## Ca4I5Br3 (Cm)
PBEsol results
ΔH_mix relative to CaBr2 (Pnnm) and CaI2 (Pnnm): 8.620 meV per atom